DFT results

| Crystal | Symmetry | Theory | Result | lab value |
|---|---|---|---|---|
| SmAl4C3N | P-3m1 | r²SCAN | theoretical density 4.63 g cm⁻³; E_compound − E_competing phases 63 meV atom⁻¹ | - |
| Hf2HgSnB3 | P-3m1 | r²SCAN | theoretical density 11.06 g cm⁻³; cohesive energy per atom 5.68 eV atom⁻¹; N(EF) 0.382 per eV per atom | - |
| Zr3Sb4 | I-43d | r2SCAN+rVV10 | theoretical density 7.59 g cm⁻³; E_compound − E_competing phases 145 meV atom⁻¹; cohesive energy per atom 4.78 eV atom⁻¹; N(EF) 0.22 per eV per atom | - |
| Rb2Ni9In11 | R-3m | r²SCAN | theoretical density 7.02 g cm⁻³; E_compound − E_competing phases 10 meV atom⁻¹; cohesive energy per atom 3.38 eV atom⁻¹; N(EF) 0.47 per eV per atom | - |
| Tl2CuAsO4 | P21 | r²SCAN | theoretical density 7.18 g cm⁻³; E_compound − E_competing phases 29 meV atom⁻¹; cohesive energy per atom 3.85 eV atom⁻¹ | - |
| HoNi4Tl | F-43m | r²SCAN | theoretical density 11.72 g cm⁻³; E_compound − E_competing phases 27 meV atom⁻¹; N(EF) 0.70 per eV per atom | - |
| BaPd2Zn9 | I41/amd | r²SCAN | theoretical density 7.72 g cm⁻³; E_compound − E_competing phases 16 meV atom⁻¹; cohesive energy per atom 2.30 eV atom⁻¹; N(EF) 0.52 per eV per atom | - |
| Sn2S3 | R-3 | r2SCAN+rVV10 | theoretical density 4.43 g cm⁻³; E_compound − E_competing phases 106 meV atom⁻¹; cohesive energy per atom 3.65 eV atom⁻¹ | Sn2S3 (ottemannite, Pnma): density = 4.87 g/cm³ (synthetic) |
| YHfNi2 | Amm2 | r²SCAN | theoretical density 9.00 g cm⁻³; E_compound − E_competing phases 68 meV atom⁻¹; cohesive energy per atom 5.32 eV atom⁻¹; N(EF) 0.64 per eV per atom | - |
| (CO2)(SO2F2) | Cmm2 | r2SCAN+rVV10 | theoretical density 2.21 g cm⁻³; E_compound − E_competing phases 9 meV atom⁻¹; cohesive energy per atom 4.55 eV atom⁻¹ | - |
| Ba3Ir2O9 | P63/mmc | r²SCAN | theoretical density 7.45 g cm⁻³; E_compound − E_competing phases 31 meV atom⁻¹; cohesive energy per atom 5.16 eV atom⁻¹ | - |
| Hf2Ni3PdAl2 | Pn-3m | r²SCAN | theoretical density 9.94 g cm⁻³; E_compound − E_competing phases 51 meV atom⁻¹; cohesive energy per atom 5.40 eV atom⁻¹; N(EF) 0.63 per eV per atom | - |